| Crystal | System | Functional | Remark | +4/+3 trap level above the valence band edge of amorphous In2O3 [eV] | +3/+2 trap level above the valence band edge of amorphous In2O3 [eV] |
|---|---|---|---|---|---|
| N_O-H complex near the a-HfO2/a-In2O3 interface | z = 2.3 Å into amorphous In2O3, with z = 0 at interface 1 | TASK | one site in one model; a metastable level in HSE06; the glass itself may hold the carrier; the passivant doesn't stay bonded at the defect; includes a wider rearrangement of the stack; the same calculation in HSE06 missed its lab check | 0.69 | 0.76 |